Computed values

## Zr6PdGa (space group Pm-3, No. 200)
MACE-MPA-0 (machine-learned potential) results
softest optical mode frequency at q = 0 (negative if unstable): 75.50 cm^-1